Computed values

Compound	Space group	Case	Theory	Density of states within about 0.4 eV of the Fermi level [states/eV per atom]
orthorhombic WTi2IrO8	Cmm2	-	r2SCAN	0.212
tetragonal Sr2ScIr4Ge3	P-4m2	neutral Ir self-interstitial, 30-atom simulation cell	LDA	0.429